Simulation summary

α-germanium(II) telluride, neutral antisite Ge on the Te sublattice (Ge_Te), under +1% of biaxial strain in the (0001) plane, 32-atom cell, Te-rich
functional: DFT-PBE
remark: doubtful: it includes the strain energy of another functional's geometry
formation energy: 1.49 eV